Crystal	Symmetry	System	measured	Functional	Remark	Result
orthorhombic Sc2InN3	Pmmm	Zn substituting for In (Zn_In), 1/4 substitution	-	rev-vdW-DF2	doubtful: it includes the strain energy of another functional's geometry	substitution energy 0.66 eV
B1 ZnO	-	-	ZnO (wurtzite, P63mc): band gap = 3.37 eV	DD-r2SCANH	-	calculated largest energy gap near the Fermi level 3.216 eV; calculated occupied-unoccupied gap 3.216 eV
tetragonal Cd3SnSe4	I-42m	-	-	r2SCAN+D3(BJ)	doubtful: it includes the strain energy of another functional's geometry	heat of formation -0.55 eV per atom
tetragonal VNi	P4/mmm	-	-	GGA-PBEsol	-	elastic Debye temperature θD 505.6 K
tetragonal BaCaZnN2	I4mm	-	-	r²SCAN	doubtful	hole conductivity effective mass (directional harmonic mean) 0.863 m_0
monoclinic Y2Sc3GaN6	C2/m	(1 0 0) face, slab thickness = 13.7 Å	-	HSE	-	calculated minimum vertical band gap 1.412 eV
rhombohedral Ni3Ge2	R-3m	-	-	PET-OMat-S (machine-learned potential)	-	volume 13.4 Å^3/atom
trigonal K3Ta2FeO9	P-3m1	neutral K vacancy defect (v_K) (site 2 of 2), 30-atom cell, chemical potentials of the pure elements	-	r2SCAN+rVV10	doubtful: it includes the strain energy of another functional's geometry	defect formation enthalpy ΔHf 4.97 eV
rhombohedral UO2F2	R-3m	-	-	rVV10+SOC	-	hole conductivity effective mass (directional harmonic mean) 3.732 m_0
orthorhombic Cu5P2	Ibam	(0 1 0) face, slab thickness = 11.1 Å	-	r²SCAN	-	work function 4.55 eV
triclinic CuBiMo2O8	P1	-	-	HSE	-	calculated largest energy gap near the Fermi level 2.180 eV; calculated occupied-unoccupied gap 2.180 eV
tetragonal SiSn	P4322	(0 0 1) face, 4.5 Å layer with hydrogen surface passivation	-	LAK	-	VBM depth below vacuum 5.71 eV
Ti2InN	P63/mmc	Sn substituting for Ti, 1 in 16	-	GGA-PBEsol	-	substitution energy 4.34 eV
Fr2PdH6	Fm-3m	neutral H interstitial, 36-atom cell	-	DFT-LDA	-	calculated occupied-unoccupied gap 0.982 eV
tetragonal Mg2Rh5ZnB2	P4/mbm	-	-	r²SCAN	-	lattice parameter a 9.325 Å; lattice constant c 2.910 Å
monoclinic In4Ga3As7	Cm	Al substituting for In (Al_In) (site 3 of 4), 1/12 substitution	-	r2SCAN+rVV10	doubtful: it includes the strain energy of another functional's geometry	substitution energy -0.53 eV
MoO2	-	(111) film, ~8 Å thick, outermost O replaced by Se	-	HSE	doubtful: the run may have ended in a false, metastable or unconverged electronic or spin state	VBM depth below vacuum 5.61 eV
tetragonal LaAg3Al	I4mm	(1 0 0) face, slab thickness = 4.3 Å	-	DFT-LDA	doubtful	density of states within about 0.2 eV of the Fermi energy 0.831 states/eV per atom
rhombohedral AuCoO2	R-3m	(11-20) face, slab thickness = 10.0 Å	-	EV93	-	maximum site-projected spin moment 2.595 μB
tetragonal Pb4GeTe5	I4	(1 1 0) face, slab thickness = 14.2 Å	-	AM05	-	electron affinity (EA) 3.22 eV
orthorhombic Ca3InN3	Cmcm	(0 0 1) face, slab thickness = 7.5 Å	-	r2SCAN+rVV10	-	calculated bandgap energy 0.63 eV
PtPdNi2Ge4	Pm	-	-	r²SCAN	-	density of states within about 0.4 eV of the Fermi energy 0.293 states/eV per atom
diamond cubic Si	-	-	band gap = 1.1 eV (diamond structure, 0 K)	HSE	-	calculated largest energy gap near the Fermi level 1.165 eV; calculated occupied-unoccupied gap 1.165 eV
rhombohedral Ti2CSb	R-3m	B substituting for C (B_C), 1/7 substitution	-	r²SCAN	-	lattice parameter a 3.244 Å; lattice constant c 20.17 Å; ⟨dNN⟩ (dopant site, 6-fold coordination) 2.205 Å; per-atom volume change ΔV/V0 0.787 %